formula	case	functional	remark	result
reduced-density amorphous InGaZnO4 (ρ = 4.75 g cm⁻³)	Zn atom (bonded to 4 O; 3.60 Å from the defect) at an O vacancy (charge +2; the missing O was bonded to 1 In and 2 Ga; nearest metals Ga at 1.9 Å, Ga at 2.0 Å, In at 2.4 Å, Ga at 3.3 Å and Ga at 3.5 Å)	LAK on r2SCAN geometries	such values missed their lab check; a learned potential made the glass; the sign means little, as η is near 1	⁶⁷Zn quadrupolar coupling constant C_Q -26.3 MHz
α-cristobalite SiO2(101) with a surface Si-H density of 4.9 nm⁻²	MoOCl4 adsorbed, 1.63 nm² supercell, gas pressure 10 Pa	transition-state theory on optB88-vdW//r2SCAN+rVV10	not checked against measurements	base-10 logarithm of the equilibrium fractional coverage of the intact adsorbate at 250 °C, without reactions -7.6